Simulation summary

Within LDA, polar orthorhombic (Pca21) HfO$_2$ with Gd on 6.25% of the cation sites and compensating vacancies on 1.56% of the O sites (film orientation (001), biaxial strain +1%, alloy model: one Hf$_{30}$Gd$_2$O$_{63}$ SQS, domain state: single, tensor axes: 1 = long axis, 3 = P direction from the fluorite reference) (remark: not checked against measurements) is found to have a stiffness coefficient C11 of 366 GPa, a stiffness coefficient C22 of 386 GPa, a stiffness coefficient C33 of 367 GPa, a stiffness coefficient C23 of 126 GPa, a stiffness coefficient C13 of 118 GPa and a stiffness coefficient C12 of 140 GPa. Mg/W co-substituted Pca2₁ Hf$_{0.5}$Zr$_{0.5}$O$_2$ (Mg on 3.12% of cation sites, W on 3.12% of cation sites) (zero external stress, one Hf$_{15}$Zr$_{15}$MgWO$_{64}$ SQS supercell, one domain, index 1 for the long axis and 3 for the polar axis, pointing along P relative to fluorite) was studied in HSE06 (remark: not checked against measurements), where its stiffness coefficient C11 equals 315 GPa, its stiffness coefficient C22 equals 396 GPa, its stiffness coefficient C33 equals 389 GPa, its stiffness coefficient C23 equals 123 GPa, its stiffness coefficient C13 equals 84 GPa and its stiffness coefficient C12 equals 119 GPa.